r2SCAN meta-GGA run on ordered Hf0.5Zr1.5TaN3 in P-6m2, lattice fixed to that of HfTa2Nb3N6 finished: electron-phonon resistivity at 300 K = 33.7 μΩ-cm